Calculated properties

DFT (r2SCAN) gives nitrogen replacing selenium in MgSe4Zn3 (P-43m) (chemically ordered alloy) a nearest-neighbor N-Zn distance (charge state 0) of 1.91 angstrom and an off-centre displacement of the N atom at charge 0 of 0.12 angstrom.